6-cation-layer rutile (P42/mnm) TiO2(110) slab in vacuum, p(2×1), clean surfaces, 1 La on Ti sites plus 1 H interstitial per 38 Å², dopants one cation layer below the surface by one-shot HSE06 on r2SCAN+rVV10 orbitals and geometries (remark: not checked against measurements) -> solution energy (taking up hexagonal La2O3 and H2O and giving off rutile TiO2) 1.090 eV per La